## cubic ZrTaZn4 (space group F-43m, No. 216)
WC results
calculated band gap: 0.00 eV

## BaPdSnSi2 (space group I4mm)
OFR2 results
calculated band gap: 0.00 eV

## orthorhombic Zr2NbIr (space group Ama2, No. 40)
PBEsol results
calculated band gap: 0.00 eV

## tetragonal Ag2CuAuGa8 (space group I4/mmm, No. 139)
HSE12s results
calculated band gap: 0.00 eV

## rock-salt GaN (space group Fm-3m, No. 225), uniaxial strain ε = +2% along [001]
HSE06 results
calculated band gap: 1.70 eV
experiment: unstrained GaN (hexagonal, P63mc): band gap = 3.4 eV

## CsMgSb (space group P4/nmm)
GW (G0W0@r²SCAN) results
calculated band gap: 1.80 eV

## monoclinic Sb4O2S2TeSe (space group Cm, No. 8)
GW (G0W0@r²SCAN) results
calculated band gap: 1.28 eV

## GaAl2P3 (space group P3m1), at 2 GPa
HSE06 results
calculated band gap: 2.22 eV

## Ga3PAs2 (space group Pmm2)
HSE06 results
calculated band gap: 1.77 eV

## VMo3N4 (space group P-3m1)
HSE12s results
calculated band gap: 0.00 eV

## trigonal Al3AsSb2 (space group P3m1, No. 156), 1 GPa
HSE06 results
calculated band gap: 1.15 eV

## TiMo2Ru3 (space group P4/mmm), on the lattice of TiTa2Ru3
HSE06 results
calculated band gap: 0.00 eV